Computed values

At the AM05 level, ordered Mo0.375W0.625 (space group Im-3m) shows a density of states within about 0.2 eV of the Fermi energy of 0.534 states/eV per atom.